Calculated properties

Crystal	Symmetry	Case	Theory	Remark	εs
Ga2Al2S2TeSe3	P1	-	r2SCAN	-	9.2
La4N2S3	C2/c	-	r2SCAN	-	21.2
Li2MgZnH6	R3	under 12 GPa	PBEsol	-	12.1
BaZnOSe	P3m1	-	PBEsol	-	12.9
Ti2PtNiGe2	R3m	-1% [0001] uniaxial strain	r2SCAN	-	24.9
CaSe3	Pc	-	r2SCAN	doubtful	14.3
Cs2SeCl4Br2	I4/mmm	+3% biaxial strain in the (001) plane, other dimensions held	PBEsol	-	8.3
KCuCl2	R-3m	(0001)-plane biaxial strain: +1%	r2SCAN	-	3.3
MgZn3Se3Te	Amm2	(001)-plane biaxial strain: -1.5%	r2SCAN	-	8.9
CsIrSe2	R-3m	in the CsIrS2 lattice	PBEsol	-	13.1
Cs3H2I	P-3m1	-	PBEsol	-	8.3
Rb2Na3LiH6	C2	-	r2SCAN	-	12.6
Ba2ScTaO6	I4/m	in the Sr2ScTaO6 lattice	r2SCAN	-	28.3
Mg3Zn2Se2Te3	R3m	(10-10) plane strained biaxially by +3%, remaining dimensions unchanged	PBEsol	doubtful	10.4
LaRhF6	R-3	in the YRhF6 lattice	PBEsol	-	7.0
ThNCl	P4/nmm	-	PBEsol	-	22.6